Calculations on germanium-doped tetragonal-phase ZrO2 (P42/nmc), doping level 6.25% of cation sites (clamped to the polar phase's (001) plane at +1% biaxial strain, in its own lowest orientation, one quasi-random Zr30Ge2O64 cell) with GGA-PBEsol (remark: not checked against measurements; the tetragonal cell is distorted, and is tetragonal only on average) yield an average high-frequency dielectric constant ε∞ of 5.39. Calculations on TiNCl3 on N/Ti-terminated TiN(100) with rev-vdW-DF2 yield a total net Bader charge summed over the adsorbate atoms of -1.33 e, a work function change upon adsorption at one adsorbate per 1.07 nm² of 1.51 eV and a largest harmonic frequency of the adsorbed species of 766 cm^-1. Calculations on the reaction O-H* + MoOCl4 → O-MoOCl3* + HCl at a full inhibitor layer of acetylacetone (enol) (bound by Hacac + OH* → C5H7O2* + H2O; 3.6 per nm²), less one molecule per cell, on amorphous Al2O3 with 7.2 OH/nm² (1.11 nm² cell, gas at 10 Pa) with transition-state theory on r2SCAN+rVV10 (remark: not checked against measurements; from a constrained structure, not a true saddle; one patch of a glass that a learned potential made; the slab has a lower form; with estimated vibrations) yield a base-10 logarithm of the per-site net rate in s⁻¹ at 250 °C, assuming no competing reactions of 4.1, a base-10 logarithm of the per-site net rate in s⁻¹ at 400 °C, assuming no competing reactions of 3.8 and a base-10 logarithm of the per-site net rate in s⁻¹ at 550 °C, assuming no competing reactions of 3.2. Calculations on non-defect O atom near the interface of a-InGaZnO4 with an a-SiO2 overlayer (1.6 Å into the amorphous SiO2 from interface 1, total charge +1, reaction: O-H → H on another O, sought towards the channel's middle) with r²SCAN (remark: one path at one site in one model; only H's modes are counted, with one too many at the saddle; not checked against measurements) yield a zero-point energy of the transition state minus that of the reactant state, with hydrogen of -0.118 eV, a zero-point correction to the forward migration or reaction barrier for ²H of -0.083 eV, a ZPE correction to the reverse activation energy (H) of -0.125 eV, a zero-point correction to the reverse barrier with deuterium of -0.089 eV, a ZPE(final state) − ZPE(initial state), H isotope of 0.007 eV and a ZPE(final state) − ZPE(initial state), D isotope of 0.005 eV.